Computed values

We ran vdW-DF-cx on Ca3AsSb [Pmm2] (+2% biaxial strain in the (001) plane, other dimensions held) and found that its strain-induced change in total energy is 6.830 meV atom⁻¹ and its mean biaxial stress (tension positive) is 1.474 GPa. We ran DFT (PBE) on rhombohedral ordered PbS<sub>0.75</sub>Se<sub>0.25</sub> [R-3m] (ε_[0001] = -2.4%, uniaxial) and found that its strain-induced change in total energy is 2.537 meV atom⁻¹ and its uniaxial stress σ (positive in tension) is -1.187 GPa. We ran DFT (PBEsol) on orthorhombic ordered In<sub>0.5</sub>Ga<sub>0.5</sub>Se [I222] (under biaxial strain of +3.6% in the (001) plane) and found that its strain-induced change in total energy is 12.51 meV atom⁻¹ and its mean biaxial stress (tension positive) is 2.260 GPa. We ran SevenNet-0 (machine-learned potential) on rhombohedral ScInAl<sub>2</sub>O<sub>6</sub> [R3] (+2% biaxial strain parallel to (10-10), zero out-of-plane strain) and found that its strain-induced change in total energy is 9.291 meV atom⁻¹ and its mean biaxial stress (tension positive) is 6.930 GPa. When trigonal Ga<sub>2</sub>AlP<sub>3</sub> [P3m1] (under biaxial strain of +2% in the (0001) plane) is calculated with DFT (PBEsol), the strain-induced change in total energy is 9.038 meV atom⁻¹ and the mean biaxial stress (tension positive) is 3.598 GPa. We ran SevenNet-l3i5 (machine-learned potential) on trigonal Pt<sub>2</sub>TlS<sub>3</sub> [P-3m1] (under biaxial strain of +1.5% in the (0001) plane) and found that its strain-induced change in total energy is 3.049 meV atom⁻¹ and its mean biaxial stress (tension positive) is 1.391 GPa. We ran MACE-MPA-0+D3(BJ) (machine-learned potential) on monoclinic K<sub>6</sub>TaNbO<sub>16</sub> [C2] (-3% biaxial strain parallel to (001), zero out-of-plane strain) and found that its strain-induced change in total energy is 9.070 meV atom⁻¹ and its mean biaxial stress (tension positive) is -3.368 GPa. When rhombohedral Li<sub>2</sub>NbBiO<sub>6</sub> [R3] (under biaxial strain of +4.5% in the (0001) plane) is calculated with DFT (PBEsol), the strain-induced change in total energy is 32.47 meV atom⁻¹ and the mean biaxial stress (tension positive) is 9.653 GPa. We ran PET-MAD-S 1.6 (machine-learned potential) on K3Li3PAs [R3m] (+0.8% biaxial strain in the (0001) plane) and found that its strain-induced change in total energy is 0.415 meV atom⁻¹ and its mean biaxial stress (tension positive) is 0.296 GPa. When an atomically thin sheet of W<sub>2</sub>MoS<sub>4</sub>Se<sub>2</sub> (isotropic in-plane strain of +3%) is calculated with DFT (PBEsol), the strain-induced change in total energy is 25.64 meV atom⁻¹ and the avg. in-plane σ<sub>2D</sub> (tension > 0) is 4.547 N/m. When monoclinic RuNiGeSi [P2<sub>1</sub>] (ε_[010] = -0.5%, uniaxial) is calculated with DFT (PBE), the strain-induced change in total energy is 0.165 meV atom⁻¹ and the uniaxial stress σ (positive in tension) is -0.867 GPa. When MnS [R-3m] (+1.2% biaxial strain in the (0001) plane) is calculated with PET-OMat-S (machine-learned potential), the strain-induced change in total energy is 1.822 meV atom⁻¹ and the mean biaxial stress (tension positive) is 1.425 GPa. We ran PET-OMat-S+D3(BJ) (machine-learned potential) on orthorhombic arsenic sulfoiodide [Pnma] (under biaxial strain of +2% in the (001) plane) and found that its strain-induced change in total energy is 2.670 meV atom⁻¹ and its mean biaxial stress (tension positive) is 0.793 GPa. We ran DFT (PBE) on BAlSb2 [R3m] (+1% biaxial strain in the (0001) plane) and found that its strain-induced change in total energy is 1.951 meV atom⁻¹ and its mean biaxial stress (tension positive) is 1.259 GPa. When rutile tin dioxide [P4<sub>2</sub>/mnm] (ε_[001] = +1.5%, uniaxial) is calculated with rigid-ion Morse (force field), the strain-induced change in total energy is 2.881 meV atom⁻¹ and the uniaxial stress σ (positive in tension) is 5.110 GPa. When monoclinic Ni<sub>3</sub>Sn<sub>2</sub>Sb<sub>2</sub> [Cm] (under biaxial strain of -1.5% in the (001) plane) is calculated with MACE-MPA-0 (machine-learned potential), the strain-induced change in total energy is 3.886 meV atom⁻¹ and the mean biaxial stress (tension positive) is -2.256 GPa. When AlGaN2 [P4/mmm] (+1% uniaxial strain along [110], other dimensions held) is calculated with DFT (PBEsol), the strain-induced change in total energy is 0.989 meV atom⁻¹ and the uniaxial stress σ (positive in tension) is 3.732 GPa. When trigonal Ga<sub>2</sub>AlN<sub>2</sub>P [P3m1] (under biaxial strain of -0.75% in the (0001) plane) is calculated with PET-MAD-S 1.6 (machine-learned potential), the strain-induced change in total energy is 1.174 meV atom⁻¹ and the mean biaxial stress (tension positive) is -1.901 GPa. When rhombohedral HfZr<sub>3</sub>CN<sub>3</sub> [R3m] (ε_[1-100] = +1.5%, uniaxial) is calculated with PET-OMat-S (machine-learned potential), the strain-induced change in total energy is 2.787 meV atom⁻¹ and the uniaxial stress σ (positive in tension) is 4.901 GPa. We ran DFT (PBE) on tetragonal BaSrNb<sub>2</sub>O<sub>6</sub> [P4/mmm] (under biaxial strain of -2.25% in the (001) plane) (remark: doubtful: it includes the strain energy of another functional's geometry) and found that its strain-induced change in total energy is 39.77 meV atom⁻¹. We ran DFT (PBEsol) on rhombohedral PbSnSTe [R3m] (+2.4% biaxial strain parallel to (0001), zero out-of-plane strain) and found that its strain-induced change in total energy is 10.98 meV atom⁻¹ and its mean biaxial stress (tension positive) is 2.505 GPa. We ran DFT (PBEsol) on trigonal ordered Sn<sub>0.25</sub>Si<sub>0.75</sub> [P3m1] (ε_[1-100] = +2.4%, uniaxial) and found that its strain-induced change in total energy is 4.667 meV atom⁻¹ and its uniaxial stress σ (positive in tension) is 2.805 GPa. We ran DFT-LDA on Sc2Ge2Te5 [P-3m1] (-2% biaxial strain in the (0001) plane) and found that its strain-induced change in total energy is 6.778 meV atom⁻¹ and its mean biaxial stress (tension positive) is -2.061 GPa. We ran r2SCAN meta-GGA on trigonal indium oxide [P3<sub>1</sub>21] (under biaxial strain of +1% in the (11-20) plane) and found that its strain-induced change in total energy is 1.743 meV atom⁻¹ and its mean biaxial stress (tension positive) is 2.523 GPa.